Simulation summary

crystal & theory & remark & lg(k_des/s⁻¹) at T = 200 °C & lg(k_des/s⁻¹) at T = 300 °C & lg(k_des/s⁻¹) at T = 400 °C \\
\hline
Mo(321) with adsorbed N2 & detailed balance with unit sticking on RPBE//rev-vdW-DF2 & the same calculation in rev-vdW-DF2 missed its lab check on binding energies & 6.5 & 8.2 & 9.5 \\